First-principles data

With DFT-PBEsol, we obtain for BaPbZr$_2$O$_6$ [Pmm2] (remark: doubtful: it includes the strain energy of another functional's geometry) a formation energy of -2.96 eV/atom.

Calculations on LiRuCd2 [Fm-3m] (on the lattice of LiRuIn2) with DFT-PBE yield a lowest optical phonon at the zone centre (negative if imaginary) of 126.2 cm⁻¹.

Calculations on YScN2 [C2/m] (+1.6% uniaxial strain along [100]) with SevenNet-0 (machine-learned potential) yield a volume of 13.3 Å³/atom.

With hybrid DFT (HSE06), we obtain for a sheet of GeSSe (on the lattice of SnSSe) a calculated band gap of 1.03 eV.

Calculations on CaHfO2S [P4/mmm] (at 9 GPa) with GW (G₀W₀@PBE) yield a calculated smallest direct gap of 4.194 eV.

With LAK, we obtain for Sn2HfSiO8 [R3m] a mean electron effective mass of 0.66 m_e.

With DFT-PBE, we obtain for a sheet of NbSe2 (+2% biaxial strain in its plane) (remark: without LO-TO splitting) a highest zone-center phonon frequency of 271 cm-1.

Calculations on GaAlPSb [Cm] (on the lattice of GaAlAsSb) with DFT-PBE (remark: doubtful: the gap is so narrow that the bands may be inverted) yield a mean electron effective mass of 0.06 m_e.